Calculated properties

hafnium zirconate [Pc], defect pair of substitutional La on the Hf site and substitutional Y on the Zr site, ordered phase of the alloy, minimum-energy defect configuration at each q; DFT (r2SCAN) (remark: the pair may not be bound; not checked against measurements); ΔV<sub>rel</sub> (q = -2, E<sub>F</sub> = E<sub>V</sub>) 22.2 Å3; relaxation volume at charge -2, Fermi level at the bottom of the conduction band 18.1 Å3; dΔE_f/dε for (001) in-plane biaxial strain (positive in tension), q = -2, ε<sub>F</sub> = 0 at the VBM -372 meV/%; strain derivative of the defect formation energy under uniaxial tension along [100], charge state -2, Fermi level at the VBM -63 meV/%
bare rutile SnO<sub>2</sub>(110), ordered monolayer of the carboxylic acid C13H26O2 (R-COOH → RCOO* + H*, R = dodecyl, H* on a surface anion); BEEF-vdW on rev-vdW-DF2 geometries (remark: not checked against measurements; sensitive to the slab's thickness; a small difference, which magnifies errors; at one density or more, not every molecule is bonded to the surface; at one density or more, protons moved, so the layer isn't quite the equation's product); reaction energy ΔE<sub>r</sub> per molecule inserted into the monolayer (from 3.11 to 4.66 molecules/nm², negative if downhill) -1.2 eV
a single Pt adatom on Al(111) under 1.5% of biaxial compression; transition-state theory on RPBE with r²SCAN+rVV10's prefactor (remark: not checked against measurements; only a scale, as the barrier is under 3 kT); adatom hop rate per path along the easy diffusion direction at 250 °C 2.5e+11 s⁻¹; adatom hop rate per path along the easy diffusion direction at 400 °C 4.1e+11 s⁻¹
one adsorbed Al atom on an Pt(100) substrate; transition-state theory on PBEsol with r²SCAN+rVV10's prefactor (remark: the same calculation in r2SCAN+rVV10 missed its lab check on barriers; the prefactor is assumed, and may be tenfold off); rate per path of the adatom exchange mechanism with a surface-layer atom at 25 °C 160 s⁻¹; rate per path of the adatom exchange mechanism with a surface-layer atom at 100 °C 23000 s⁻¹; rate per path of the adatom exchange mechanism with a surface-layer atom at 250 °C 6.5e+06 s⁻¹; rate per path of the adatom exchange mechanism with a surface-layer atom at 400 °C 1.5e+08 s⁻¹
3C-carborundum [F-43m], substitutional Ag on the Si site, 3C polytype, charge -2, spin 1/2, about C3v symmetry, nucleus: Si with 4 C at 1.82 to 1.90 Å, 4.97 Å from the atom with the most spin, mean of 3 alike; PBEsol on HSE06 geometries (remark: a mean over unlike nuclei or directions; the isotropic part lacks core polarization); ²⁹Si a<sub>iso</sub> -2.88 MHz; ²⁹Si anisotropic HFCC A<sub>aniso</sub> (A∥ = A<sub>iso</sub> + 2A_aniso) -0.75 MHz
second intermediate in the aqueous cleavage of the Si-P bond of SiH2(OH)-PH2 (a cluster model of phosphorus-doped silicon) by F⁻ with NH4⁺, 3 further explicit waters, etchant at 1 mol/L, its parts already together, associative path; at this point: with the bond broken and a new group on the center; ωB97M-V/SMD//B3LYP-D4; IAO net charge q(Si) of the central atom 1.44 e; IAO charge q(P) of the leaving atom -0.57 e; Si-F Wiberg bond order (new bond) 0.60
reaction Cu(hfac)2* → Cu(CF3C(O)CC(CF3)O)(hfac)* + H* on Al-terminated θ-CuAl2(001) precovered with 2.7 C2H5 per nm², 1.83 nm² cell, hfac: hexafluoroacetylacetonate; harmonic transition-state theory on r²SCAN+rVV10//rev-vdW-DF2 (remark: the same calculation in rev-vdW-DF2 missed its lab check on clean surfaces' barriers; the surface itself rearranges; a lower path, on which other bonds change too, may exist; may be too fast, as any rise to the separated fragments isn't counted; further bonds break past the saddle); log₁₀ of the reaction probability per gas-surface collision at 300 °C, without blocking by the layer 0.0
Si<sub>3</sub>H<sub>8</sub>(ad) → SiH<sub>3</sub>SiH<sub>2</sub>SiH<sub>2</sub>(ad) + H(ad) on Co/Si-terminated CoSi(100) precovered with PF<sub>3</sub> at 4.3 × 10¹⁴ cm⁻², 1.17 nm² of surface per periodic cell; rev-vdW-DF2 (remark: this method missed its lab check on clean surfaces' barriers; the clean surface's value is doubtful); E<sub>TS</sub>(covered) − E<sub>TS</sub>(clean), both relative to the gas phase 2.19 eV
outward N diffusion at stepped Mo(321), 10.8 at./nm² of adsorbed N (6 per simulation cell), weakest-bound atom migrating from the deeper (2.15–4.3 Å) to the shallower (≤ 2.15 Å) subsurface region, most stable site in each, others as surface spectators; BEEF-vdW + harmonic transition-state theory on rescaled rev-vdW-DF2 geometries and vibrations (remark: not checked against measurements; a whole plane shifted sideways, so it may depend on the slab's size); log₁₀(k/s⁻¹) at 200 °C 0.0; log₁₀(k/s⁻¹) at 300 °C 2.2; log₁₀(k/s⁻¹) at 400 °C 3.8
near-interfacial B atom occupying one C site in a stack of SiO<sub>2</sub> on the polar planes of 4H-SiC, 1.3 Å into the 4H-SiC from its (0001) silicon-face interface with SiO<sub>2</sub> (interface 1); DFT (r2SCAN) (remark: one site in one model; the same calculation in HSE06 missed its lab check); trap energy E<sub>T</sub> − E<sub>V</sub> for the 0/-1 transition, with E<sub>V</sub> of 4H-SiC 0.42 eV
RhSi [Pnma], Mo on Rh's site; PBEsol on r²SCAN geometries (remark: not checked against measurements); Mo impurity formation energy, referenced to bulk Mo and bulk Rh 1.92 eV
Ni3Al [Pm-3m], I migration by the interstitial mechanism, at rest I takes a site of Al and pushes that atom out, at the highest saddle for diffusion in three dimensions, I next to 8 Ni and 4 Al, host Ni displaced off the lattice sites; DFT (r2SCAN) (remark: run without spin, though r2SCAN would give the crystal moments); energy quantum of the softest of the three localised iodine vibrations with the host held fixed 20 meV; I LVM energy (middle of 3 modes, fixed host) 21 meV; vibrational quantum hν of I in a rigid host (stiffest of three modes) 24 meV
As_In near the HfO<sub>2</sub>/In-terminated InAs(001) interface, 0.1 Å into the amorphous HfO2 from interface 2, the lower cation-terminated (001) face of InAs against HfO2, at a site bonded to 2 As + 3 O; TASK (remark: one site in one model; shallow levels aren't counted; includes a wider rearrangement of the stack); charge state stable throughout the band gap of InAs 0.00 e
zinc-blende InP [F-43m], vacancy of P next to interstitial H, charge 0, C2v symmetry, atom: the defect's H, with 2 In as neighbours; DFT (r2SCAN) (remark: the cell may be too small; may depend on the cell's size and k-points); maximum eigenvalue of the atom's 3×3 on-site Hessian block (all other atoms frozen) 3.19 eV/Å²; self-force constant along the middle principal axis with the rest of the lattice frozen 1.64 eV/Å²; on-site force constant along the softest direction (all other atoms fixed) 1.30 eV/Å²; harmonic zero-point energy difference (H minus D) 39 meV
Si<sub>2</sub>Cl<sub>6</sub>(ad) → SiCl<sub>2</sub>SiCl<sub>3</sub>(ad) + Cl(ad) on Ni/Si-terminated NiSi(111) precovered with PF<sub>3</sub> at 2.6 × 10¹⁴ cm⁻², 1.16 nm² of surface per periodic cell; harmonic transition-state theory on r²SCAN+rVV10//rev-vdW-DF2 (remark: the same calculation in rev-vdW-DF2 missed its lab check on clean surfaces' barriers; the saddle is mainly another motion than the bond's breaking; may be too fast, as any rise to the separated fragments isn't counted); log10(k<sub>f</sub>/s⁻¹) at 200 °C 5.0; log10(k<sub>f</sub>/s⁻¹) at 300 °C 6.2; log10(k<sub>f</sub>/s⁻¹) at 400 °C 7.0; log₁₀ of the reaction probability per gas-surface collision at 300 °C, without blocking by the layer -6.6
amorphous phase of In-Ga-Zn-O with 1:3:2 cation stoichiometry, Ga atom (bonded to 4 O; 3.39 Å from the defect) at an O vacancy with one H 3.8 Å away (charge -1; as H on metal; the missing O was bonded to 3 Ga; the metals nearest to the vacant site are Ga at 1.4 Å, In at 2.1 Å, Zn at 2.4 Å, Ga at 3.3 Å and Ga at 3.4 Å); HSE06 on r²SCAN geometries (remark: such values missed their lab check; a learned potential made the glass; metals trap two of the electrons, and in HSE06 such forms are almost never as stable as charge +1); gallium-71 quadrupolar coupling C_Q 18.5 MHz